Calculated properties

| Formula | Space group | Theory | Remark | Energy of mixing from Au7Ag3 and Au7Cd3 in the C2/m structure [meV/atom] |
|---|---|---|---|---|
| Au7CdAg2 | C2/m | vdW-DF | doubtful: it includes the strain energy of another functional's geometry | -7.825 |